Crystal  Space group  Case  Functional  Result
C22H12Te4  P-1, no. 2  -  r²SCAN+rVV10  average volume per atom 13 Å3/atom
Ti2Zr2O  P4/mmm, no. 123  +1.6% equibiaxial strain in (110)  LAK  density of electronic states g(E) within roughly 0.2 eV on either side of the Fermi level 0.895 states/eV per atom; E_strain 6.689 meV atom⁻¹; mean in-plane stress (negative in compression) 4.078 GPa